First-principles data

When gaseous SF2Cl⁻ (singlet, anion of: chlorodifluorosulfur) is calculated with ωB97X-D3(BJ), the length of the shortest bond between central S and ligand F is 1.624 angstrom, the longest S–F distance from the central atom to a ligand is 1.735 angstrom, the R_S–Cl is 2.435 angstrom, the smallest Cl–S–F valence angle is 88 degrees, the largest angle subtended at S by Cl and F is 177 degrees and the θ(F–S–F) is 89 degrees.